Task: estimate the DFT-LDA result for a neutral missing As atom (site 1 of 2) in trigonal Ga<sub>6</sub>PAs<sub>5</sub> (P31m, no. 157) (36-atom cell, chemical potentials of the pure elements) (remark: doubtful: it includes the strain energy of another functional's geometry).
Answer: E<sub>form</sub> 3.1 eV

Q: What does BLYP give for a neutral Ti vacancy in Ba3Ti2MnO9 (P-3m1) (30-atom cell, from the pure elements) (remark: doubtful: it includes the strain energy of another functional's geometry)?
A: The E<sub>form</sub> is 12.4 eV.

Task: estimate the DFT (PBEsol) result for a neutral missing Pb atom in hexagonal RbPbAs (P6<sub>3</sub>mc, no. 186) (24-atom cell, chemical potentials of the pure elements) (remark: doubtful).
Answer: E<sub>form</sub> 2.2 eV

Q: What does r2SCAN meta-GGA give for a neutral missing Zr atom (next to 2 C and 4 N) in orthorhombic Hf<sub>6</sub>Zr<sub>2</sub>CN<sub>7</sub> (Pmmm, no. 47) (32-atom cell, chemical potentials of the pure elements)?
A: The E<sub>form</sub> is 3.4 eV.

Task: estimate the r2SCAN meta-GGA result for a neutral missing Ba atom in rhombohedral BaIrZnIn (R3m, no. 160) (32-atom cell, chemical potentials of the pure elements).
Answer: E<sub>form</sub> 2.8 eV

Task: estimate the HSE06 hybrid DFT result for a neutral Rb vacancy (site 2 of 2) in Rb2Li4SbBi (Pmm2) (32-atom cell, from the pure elements) (remark: doubtful: it includes the strain energy of another functional's geometry).
Answer: E<sub>form</sub> 1.9 eV

Task: estimate the HSE06 hybrid DFT result for a neutral missing Y atom in trigonal InYAl<sub>2</sub>N<sub>4</sub> (P3m1, no. 156) (32-atom supercell, +3% in-plane biaxial strain, (0001)-oriented in the ordered crystal's frame, pure-element reservoirs) (remark: doubtful: it includes the strain energy of another functional's geometry).
Answer: E<sub>form</sub> 9.6 eV

Task: estimate the MS1 result for a neutral missing O atom in tetragonal CdFe<sub>2</sub>O<sub>4</sub> (cadmium iron oxide) (I4<sub>1</sub>/amd, no. 141) (28-atom cell, chemical potentials of the pure elements).
Answer: E<sub>form</sub> 3.3 eV

Task: estimate the SevenNet-0 (machine-learned potential) result for neutral Rh on the Ca site in tetragonal Ca<sub>2</sub>Rh<sub>3</sub>AlSi<sub>4</sub> (P-4m2, no. 115) (30-atom cell, chemical potentials of the pure elements).
Answer: E<sub>form</sub> 1.7 eV

Q: What does SevenNet-l3i5 (machine-learned potential) give for a neutral missing Si atom (next to 6 Ir and 3 Ti) in trigonal TiIrSi (P31m, no. 157) (27-atom cell, chemical potentials of the pure elements)?
A: The E<sub>form</sub> is 1.8 eV.

Q: What does r2SCAN meta-GGA give for neutral Rh on the Si site in orthorhombic Ti<sub>2</sub>Rh<sub>5</sub>Si (Pbam, no. 55) (32-atom cell, chemical potentials of the pure elements)?
A: The E<sub>form</sub> is 3.1 eV.

Task: estimate the SCAN+rVV10 result for neutral Se on the Pt site (next to 6 Se) in trigonal SnPt<sub>2</sub>SSe<sub>5</sub> (P3m1, no. 156) (36-atom cell, chemical potentials of the pure elements) (remark: doubtful: it includes the strain energy of another functional's geometry).
Answer: E<sub>form</sub> 2.3 eV